DFT results

Formula	Symmetry	Case	Theory	γ_surf [J/m2]
TeS2	R-3m	(0001) surface	r2SCAN+D4	0.13